G0W0@ωB97X-D3(BJ)//ωB97X-D3(BJ) run on gaseous BOF, name: fluorooxoboron (remark: not checked against measurements) finished: ionisation energy of occupied level 4, counted from the highest, degenerate levels grouped = 21.2 eV, ionisation energy of occupied level 5, counted from the highest, degenerate levels grouped = 31.2 eV, ionisation energy of occupied level 6, counted from the highest, degenerate levels grouped = 40.5 eV